DFT results

Task: estimate the PBEsol + spin-orbit coupling result for Te2Y (P4/nmm).
Answer: Drude plasma energy 4.7 eV, root mean square electron velocity on the Fermi surface 1.12 ×10⁶ m/s, sum of the spin-up and spin-down DOS at the Fermi energy 0.19 per eV per atom, electron–phonon coupling constant λ 0.45, electron-phonon coupling parameter for transport 0.61 and λ_tr-weighted median phonon energy 10 meV